First-principles data

1. MoO2(CH3)Cl adsorbed on Mo(111): RPBE//rev-vdW-DF2 (remark: the same calculation in rev-vdW-DF2 missed its lab check; some starts fell apart, so it may be short-lived) formation energy referenced to solid Mo and gas-phase CH4, HCl, H2O and H2 -3.13 eV
2. AlF2 adsorbed on Ru(0001): r2SCAN+rVV10//rev-vdW-DF2 (remark: the same calculation in rev-vdW-DF2 missed its lab check) reaction energy of formation from solid aluminum, gaseous HF and gaseous H2 -4.28 eV